Calculated properties

crystal & space group & case & functional & remark & surface formation energy [J m⁻²] \\
\hline
Ti5In & P-62m, No. 189 & (10-10)-oriented surface, 8.7 Å film & r²SCAN+SOC & doubtful: it includes the strain energy of another functional's geometry & 2.24 \\
LaOH & R-3m & (11-20) surface, 4.0 Å film & r2SCAN meta-GGA & - & 0.82 \\
Rb2NaMnO4 & P21/m, No. 11 & (010)-oriented surface, 11.9 Å film & CHGNet 0.3.0 (machine-learned potential) & - & 0.24 \\
PtNiF2 & R-3m, No. 166 & (11-20)-oriented surface, 8.4 Å film & PET-OMat-S (machine-learned potential) & - & 0.59 \\
AgCuAl & P21/m, No. 11 & (010)-oriented surface, 6.6 Å film & r2SCAN meta-GGA & - & 1.08 \\
Cs2SiH6 & Fm-3m, No. 225 & (110)-oriented surface, 8.9 Å film & r2SCAN meta-GGA & - & 0.21 \\
InAlBSb3 & Imm2, No. 44 & (010)-oriented surface, 8.3 Å film & HSE06 hybrid DFT & doubtful: it includes the strain energy of another functional's geometry & 0.48 \\
Ag3Cu & P4/nmm, No. 129 & (100)-oriented surface, 4.3 Å film & HSE06 hybrid DFT & doubtful: it includes the strain energy of another functional's geometry & 1.00 \\
Cs2CeI6 & Fm-3m & (111) surface, 6.8 Å film & HSE06 hybrid DFT & doubtful: it includes the strain energy of another functional's geometry & 0.03 \\
Mg4SnSb & P4/mmm, No. 123 & (101)-oriented surface, 11.8 Å film & HSE06 hybrid DFT & doubtful: it includes the strain energy of another functional's geometry & 0.48 \\
Al5P3Sb2 & Imm2, No. 44 & (100)-oriented surface, 4.1 Å film & r²SCAN+rVV10 & doubtful: it includes the strain energy of another functional's geometry & 0.74 \\
MgYAl & P-62m, No. 189 & (10-10)-oriented surface, 6.3 Å film & r2SCAN meta-GGA & - & 1.40 \\